Computed values

When Li3Cl2At (space group Imm2) (+1.2% biaxial strain in the (001) plane) is calculated with r2SCAN meta-GGA, the lowest zone-center optical phonon frequency (negative if imaginary) is 62.34 cm-1, the average ε∞ is 2.907 and the isotropically averaged refractive index n(λ → ∞) is 1.705.
We ran HSE06 hybrid DFT on GePb2Si2C4Sn (space group P1) (+1% uniaxial strain along [001], other dimensions held) and found that its lowest zone-center optical phonon frequency (negative if imaginary) is 91.19 cm-1.
We ran DFT (PBEsol) on Mg2Zn3S3Te2 (space group R3m) (-1% uniaxial strain along [1-100]) and found that its lowest zone-center optical phonon frequency (negative if imaginary) is 26.83 cm-1.
When NiCuSn4 (space group P4/mmm) is calculated with SevenNet-0 (machine-learned potential), the lowest zone-center optical phonon frequency (negative if imaginary) is 34.63 cm-1.